HSE gives ordered LuSb0.5As0.5 [No. 166] a DOS within ~0.4 eV of EF of 0.102 states/eV per atom.